r2SCAN+rVV10 gives orthorhombic Ag$_{2}$HgSnSe$_{2}$S$_{2}$ (Fmm2, orthorhombic) a ⟨q$_{Bader}$⟩(Ag) of 0.38 e, a ⟨q$_{Bader}$⟩(Hg) of 0.51 e, a ⟨q$_{Bader}$⟩(Sn) of 1.42 e, a ⟨q$_{Bader}$⟩(Se) of -0.59 e and a ⟨q$_{Bader}$⟩(S) of -0.76 e.

r2SCAN gives CaMgCu (Cmcm) a copper 3d occupation number per atom of 9.9 and an E$_{F}$-referenced center of mass of the occupied Cu 3d partial DOS of -2.95 eV.

r2SCAN+rVV10 gives AsBr₅Sr₄ (C2/m) a mean Bader atomic volume of strontium of 20.1 Å3, a mean Bader atomic volume of arsenic of 44.8 Å3 and a mean Bader atomic volume of bromine of 44.1 Å3.

r2SCAN shifted to the HSE06 gap gives tetragonal AcAl$_{2}$AmO$_{6}$ (P4$_{2}$/ncm, tetragonal) a n$_{∞}$ of 2.09, an optical dielectric constant of 4.36, a real part of the complex refractive index at 589 nm of 2.20, a birefringence in the long-wavelength limit of 0.002, a birefringence at 589 nm of 0.010 and a photon energy hν at the 1 per micron onset of direct absorption of 2.90 eV.